{"compound": "ZrCaSiGeO7", "space_group": "P1", "method": "LDA", "remark": "doubtful: it includes the strain energy of another functional's geometry", "energy of mixing from CaZrSi2O7 and CaZrGe2O7 in the C2 structure [meV/atom]": 1.196}